formula  symmetry  system  functional  remark  result
tantalum(III) nitride (TaN)  P$\bar{6}$m2, #187  vacancy-assisted lithium migration, substitutional on the Ta site, paired with a Ta vacancy, chemical potentials limited by the elemental phases or spontaneous vacancy formation, competing compounds neglected  optB86b-vdW on r2SCAN geometries  the same calculation in r2SCAN missed its lab check; a structure wasn't relaxed in its final electronic state; diffusion in real samples may be far faster  activation energy of diffusion with equilibrium vacancies (Ta-rich) 5.81 eV; activation energy of diffusion with equilibrium vacancies (N-rich) 3.14 eV
ZrN  Fm-3m  Sc migration by the vacancy mechanism, on Zr's site, paired with a vacancy of Zr, rich limits set by the pure elements or spontaneous vacancies, ignoring other compounds  RPBE on r2SCAN geometries  the same calculation in r2SCAN missed its lab check; diffusion in real samples may be far faster  activation energy of diffusion with equilibrium vacancies (Zr-rich) 6.10 eV; activation energy of diffusion with equilibrium vacancies (N-rich) 4.13 eV
titanium disilicide (TiSi$_{2}$)  Cmcm, #63  vacancy-assisted yttrium migration, on the Ti site, paired with a V_Ti, axes a < c < b, rich limits from the pure elements or spontaneous vacancy formation, competing phases ignored  optB86b-vdW on r2SCAN geometries  the same calculation in r2SCAN missed its lab check; an upper bound; diffusion in real samples may be far faster  activation energy of diffusion with equilibrium vacancies (Ti-rich) 8.14 eV; activation energy of diffusion with equilibrium vacancies (Si-rich) 6.45 eV
osmium (Os)  P6$_{3}$/mmc, #194  vacancy-assisted zinc migration, on the Os sublattice, in a pair with one Os vacancy  optB86b-vdW on r2SCAN geometries  the same calculation in r2SCAN missed its lab check on differences between solutes  activation energy of diffusion with equilibrium vacancies 5.80 eV; activation energy of diffusion at a fixed vacancy concentration 2.50 eV